Computed values

compound  system  theory  remark  result
amorphous Si3N4 with 4.3 NH2 and 4.3 NH per nm²  reaction N-H* + Hf(OtBu)4 → N-Hf(OtBu)3* + tBuOH (Hf(OtBu)4 = tetrakis(tert-butoxo)hafnium) at a full inhibitor layer of acetylacetone (enol) (bound by Hacac + NH2* → C5H7O2* + NH3; 3.4 per nm²), less one molecule per cell,, 1.16 nm² cell, gas at 10 Pa  transition-state theory on optB88-vdW//r2SCAN+rVV10  not checked against measurements; a higher saddle may lie on the way; crowded by its periodic images; its edge-sharing tetrahedra may be unusually reactive; one patch of a glass that a learned potential made; the slab has a lower form; with estimated vibrations  Arrhenius activation energy of the reaction from the adsorbed state at 250 °C 3.93 eV; decadic logarithm of the rate coefficient in s⁻¹ for reaction out of the adsorbed state at 250 °C -24.8
Hf0.5Zr0.5O2 (polar orthorhombic Pca2₁) doped with Ga on 6.25% of the cation sublattice and charge-balanced by vacancies on 1.56% of O sites  biaxially strained (-2%) (001) film, single Hf15Zr15Ga2O63 SQS, coherent polarization reversal by exchange of the polar and nonpolar spacer layers  GGA-PBEsol  not checked against measurements  polarisation switching barrier 48.4 meV per formula unit; reaction energy of polarization switching, E_final − E_initial, without dopant rearrangement 27.9 meV per formula unit; Psp (half the switching charge along c) 52.1 μC/cm2